DFT results

SG4 run on Sc1 Se1 Te1 [Cm] finished: E_f = -1.18 eV/atom